DFT results

antipolar o-HfO2 (001) film (Pbca, freestanding, 6 cation layers thick), Gd in the cation layer nearest the surface, 2 Gd-for-Hf substitution and 1 missing O per 52 Å² cell, nothing adsorbed, axes of the 10.0 × 5.2 × 5.0 Å cell; r2SCAN+rVV10 (remark: this method missed its lab check; includes a rearrangement of a face with the dopants in the middle); segregation energy from the film's middle (negative if favorable): -0.755 eV per Gd
unsupported (-111) nanosheet comprising 6 cationic layers of m-ZrO2 (P21/c), 2 H2O on each face, 2 Gd_Zr + 1 V_O per 44 Å² cell, dopants in the surface cation layer; r2SCAN on r2SCAN+rVV10 geometries (remark: the same calculation in r2SCAN+rVV10 missed its lab check); segregation energy from the film's middle (negative if favorable): -0.896 eV per Gd